Calculated properties

formula  symmetry  system  method  vacancy-induced change in total magnetic moment [μB]
Sr5La2Pd17  P-3m1  neutral V(Pd) center  DFT (r2SCAN)  0.00
NaMn3O7  R-3  neutral O vacancy  DFT (r2SCAN)  2
VNiPd  Pmmn  neutral Va(Ni) center  DFT (r2SCAN)  0.36
Ni7Pt4Zn2In3N2  P4/mmm  neutral V(N) center  DFT (r2SCAN)  0.00
LiCa3AlAs2S2  P2/m  neutral V(S) center  r2SCAN+rVV10  0.00
K8Sr8PbSn7HCl38F  P1  neutral Sn vacancy  DFT (r2SCAN)  0.00
Au3InSb2  I4/mmm  neutral V(In) center  DFT (r2SCAN)  0.00
LiSbTe2  P-3m1  neutral V(Sb) center  r2SCAN+rVV10  0.00
Ni3Pt7  C2/m  neutral V(Ni) center  DFT (r2SCAN)  -1.57
CdAl2SiP4  Pc  neutral V(Cd) center  DFT (r2SCAN)  1.44
Li3Mg2Be2Al3S10  I-42d  neutral V(Mg) center  DFT (r2SCAN)  2
Na4Li3Ag2Mg3Te8  P1  neutral V(Na) center  DFT (r2SCAN)  0.00